Formula & Case & Method & Remark & Result \\
\hline
bare (100) face of TiN & reaction [C3H4F3S]* + Ru(EtCp)2 → EtCp* + [C3H4F3S]Ru(EtCp) (Ru(EtCp)2 = bis(ethylcyclopentadienyl)ruthenium) at a full inhibitor layer of CF3C2H4SH (bound by CF3C2H4SH → C3H4SF3* + ½ H2; 5.6 per nm²), 1.78 nm² cell & rev-vdW-DF2//r2SCAN+rVV10 & not checked against measurements; from a constrained structure, not a true saddle & transition-state level, with the zero of energy at the separated reactants 12.26 eV; ETS − EIS, with the adsorbed state as initial state (IS) 12.89 eV \\
methylated a-SiO2 slab modeling SiOCH, bearing 2.8 Si-CH3 groups and 1.4 OH groups per nm² & reaction Co(CO)3(NO) → Co(CO)2(NO)* + CO at a full inhibitor layer of (dimethylamino)trimethylsilane (bound by SiMe3(NMe2) + H* → SiC3H9* + C2H7N; 0.7 per nm²), 1.45 nm² cell & ωB97M-V//r2SCAN+rVV10 & not checked against measurements; from a constrained structure, not a true saddle; its electronic state is in doubt; one patch of a glass that a learned potential made; the slab may have a lower form & transition-state level, with the zero of energy at the separated reactants 0.50 eV; ETS − EIS, with the adsorbed state as initial state (IS) 1.08 eV; shift of the transition-state energy by the inhibitor, inhibited less uninhibited surface, each at its best site -0.27 eV \\
W(110)-(2×1)-O (0.5 ML, threefold hollow sites) & reaction Hf(NMe2)4 → C8H23HfN4* + H* (by C-H scission, on the surface's metal atoms; Hf(NMe2)4 = tetrakis(dimethylamido)hafnium) at a full inhibitor layer of aniline (bound by aniline → C6H6N* + ½ H2; 3.5 per nm²), less one molecule per cell,, 1.70 nm² cell & optB88-vdW//r2SCAN+rVV10 & not checked against measurements & transition-state level, with the zero of energy at the separated reactants -0.85 eV; ETS − EIS, with the adsorbed state as initial state (IS) 0.46 eV; shift of the transition-state energy by the inhibitor, inhibited less uninhibited surface, each at its best site 1.32 eV \\
bare copper(111) & reaction Ru(EtCp)2 → C14H17Ru* + H* (by C-H scission; Ru(EtCp)2 = bis(ethylcyclopentadienyl)ruthenium) at a full inhibitor layer of butanoic acid (bound by nPrCOOH → C4H7O2* + ½ H2; 6.1 per nm²), less one molecule per cell,, 1.48 nm² cell & optB88-vdW//r2SCAN+rVV10 & not checked against measurements; an unconfirmed saddle; the inhibitors move aside, over an unknown barrier & transition-state level, with the zero of energy at the separated reactants 1.65 eV; ETS − EIS, with the adsorbed state as initial state (IS) 2.40 eV; shift of the transition-state energy by the inhibitor, inhibited less uninhibited surface, each at its best site 1.47 eV \\
amorphous HfO2 with 6.7 OH/nm² & reaction Hf(NMe2)4 → HfC8H24N4(H)* (in which the surface's O-H bond parts, with what it took from the surface in brackets; Hf(NMe2)4 = tetrakis(dimethylamido)hafnium) at a full inhibitor layer of FC6H4NH2 (bound by FC6H4NH2 + OH* → C6H5NF* + H2O; 3.3 per nm²), less one molecule per cell,, 1.19 nm² cell & rev-vdW-DF2//r2SCAN+rVV10 & not checked against measurements; from a constrained structure, not a true saddle; one patch of a glass that a learned potential made & transition-state level, with the zero of energy at the separated reactants -0.96 eV \\
bare ruthenium(0001) & reaction Hf(NMe2)4 → C8H23HfN4* + H* (by C-H scission; Hf(NMe2)4 = tetrakis(dimethylamido)hafnium) at a full inhibitor layer of butyl(dimethylamino)dimethylsilane (bound by SiMe2(nBu)(NMe2) → SiC8H20N* + ½ H2; 1.9 per nm²), less one molecule per cell,, 1.57 nm² cell & r2SCAN+rVV10 & not checked against measurements; a higher saddle may lie on the way; an unconfirmed saddle; the inhibitors move aside, over an unknown barrier & transition-state level, with the zero of energy at the separated reactants -2.17 eV; ETS − EIS, with the adsorbed state as initial state (IS) 0.21 eV; shift of the transition-state energy by the inhibitor, inhibited less uninhibited surface, each at its best site 1.40 eV \\
bare Co(0001) & reaction [C6H5N]H* + CoCp(CO)2 → [C6H5N]Co(CO)2* + CpH (CoCp(CO)2 = dicarbonyl(cyclopentadienyl)cobalt) at a full inhibitor layer of aniline (bound by aniline → C6H6N* + ½ H2; 2.0 per nm²), 1.47 nm² cell & optB88-vdW//r2SCAN+rVV10 & not checked against measurements & transition-state level, with the zero of energy at the separated reactants 0.64 eV; ETS − EIS, with the adsorbed state as initial state (IS) 1.58 eV; reaction energy with the products still adsorbed, referenced to the separated reactants 0.16 eV; reaction energy between isolated reactants and isolated products -0.51 eV \\
amorphous Al2O3 with 7.2 OH/nm² & reaction O-H* + GaCl3 → O-GaCl2* + HCl at a full inhibitor layer of aniline (bound by aniline + OH* → C6H6N* + H2O; 4.5 per nm²), less one molecule per cell,, 1.11 nm² cell & ωB97M-V//r2SCAN+rVV10 & not checked against measurements; one patch of a glass that a learned potential made; the slab has a lower form & transition-state level, with the zero of energy at the separated reactants -0.45 eV; ETS − EIS, with the adsorbed state as initial state (IS) 0.83 eV; shift of the transition-state energy by the inhibitor, inhibited less uninhibited surface, each at its best site 0.46 eV; reaction energy with the products still adsorbed, referenced to the separated reactants -0.81 eV; reaction energy between isolated reactants and isolated products -0.45 eV \\
model native oxide of Mo: a-MoO3, 4.1 OH nm⁻² & reaction O-[C6H11]* + Ru(EtCp)2 → O-Ru(EtCp)* + [C6H11]EtCp (Ru(EtCp)2 = bis(ethylcyclopentadienyl)ruthenium) at a full inhibitor layer of 3-hexyne (bound by hexyne + H* → C6H11*; 2.7 per nm²), less one molecule per cell,, 1.46 nm² cell & optB88-vdW//r2SCAN+rVV10 & not checked against measurements; one patch of a glass that a learned potential made & transition-state level, with the zero of energy at the separated reactants 2.46 eV; ETS − EIS, with the adsorbed state as initial state (IS) 3.56 eV; reaction energy with the products still adsorbed, referenced to the separated reactants 1.02 eV; reaction energy between isolated reactants and isolated products 0.67 eV \\